DFT results

r2SCAN gives tetragonal Ca<sub>3</sub>MgSn<sub>2</sub> (No. 122) a net moment of 0.00 μB per atom. r2SCAN predicts that cubic Li<sub>2</sub>NiGe (No. 216) has a net moment of 0.00 μB per atom. PBE predicts that tetragonal BaCoBeAs<sub>2</sub> (No. 119) has a net moment of 0.00 μB per atom. r2SCAN+rVV10 gives trigonal CsLaS<sub>2</sub> (No. 164) a net moment of 0.00 μB per atom. r2SCAN gives rhombohedral MnFeVTe<sub>3</sub> (No. 160) a net moment of 0.00 μB per atom. r2SCAN+rVV10 gives orthorhombic CsKAgSb (No. 62) a net moment of 0.00 μB per atom. r2SCAN+U gives monoclinic Pr<sub>2</sub>CoPtO<sub>6</sub> (No. 14) (remark: 4f moments left out) a net moment of 0.00 μB per atom. r2SCAN+rVV10 predicts that triclinic K<sub>4</sub>Hf<sub>3</sub>Sn<sub>2</sub>S<sub>10</sub> (No. 2) has a net moment of 0.00 μB per atom. PBE gives Be(BH4)H (I212121) a net moment of 0.00 μB per atom. r2SCAN predicts that monoclinic MnFeP (No. 6) has a net moment of 0.00 μB per atom. r2SCAN gives orthorhombic CeOF<sub>2</sub> (No. 62) a net moment of 0.00 μB per atom. HSE06 predicts that perovskite KTaO<sub>3</sub> has a net moment of 0.00 μB per atom. r2SCAN+rVV10 predicts that Tl3ThF7 (Cmcm) has a net moment of 0.00 μB per atom. r2SCAN gives trigonal BeAlON (No. 164) a net moment of 0.00 μB per atom. PBE predicts that Ce3Ga2 (P42/mnm) has a net moment of 0.47 μB per atom. r2SCAN gives delafossite AgTaN2 (R-3m) a net moment of 0.00 μB per atom. r2SCAN gives hexagonal Na<sub>3</sub>PrO<sub>3</sub> (No. 194) (remark: 4f moments left out) a net moment of 0.00 μB per atom. PBE gives rock-salt ScSb (Fm-3m) a net moment of 0.00 μB per atom. r2SCAN predicts that hexagonal Ra<sub>2</sub>LaOsO<sub>6</sub> (No. 186) has a net moment of 0.00 μB per atom. r2SCAN gives tetragonal PmAg<sub>5</sub>Zn (No. 119) (remark: 4f moments left out) a net moment of 0.00 μB per atom. r2SCAN predicts that CaYMn2O6 (P21/m) has a net moment of 0.70 μB per atom. PBEsol gives tetragonal ScCr<sub>4</sub>Fe<sub>8</sub> (No. 139) a net moment of 0.51 μB per atom. r2SCAN gives SrTiAs2O6 (R-3) a net moment of 0.00 μB per atom. r2SCAN gives La2YScO6 (R3) a net moment of 0.00 μB per atom. r2SCAN predicts that rhombohedral Mn<sub>2</sub>TeSe (No. 160) has a net moment of 0.00 μB per atom. r2SCAN+rVV10 predicts that orthorhombic Li<sub>2</sub>(OH)I (No. 62) has a net moment of 0.00 μB per atom. HSEsol gives tetragonal Rb<sub>2</sub>TeBr<sub>2</sub>Cl<sub>4</sub> (No. 87) a net moment of 0.00 μB per atom. r2SCAN gives rhombohedral Zr<sub>2</sub>Cu<sub>3</sub>Be<sub>14</sub> (No. 160) a net moment of 0.00 μB per atom. r2SCAN+U+rVV10 gives triclinic VIBr<sub>2</sub> (No. 2) a net moment of 0.00 μB per atom. r2SCAN predicts that Zr2Ir3Si (R-3m) has a net moment of 0.00 μB per atom. r2SCAN+rVV10 gives monoclinic MnS<sub>2</sub>O<sub>7</sub> (No. 5) a net moment of 0.00 μB per atom. PBEsol predicts that Mn5CH3 (Cmcm) has a net moment of 0.00 μB per atom.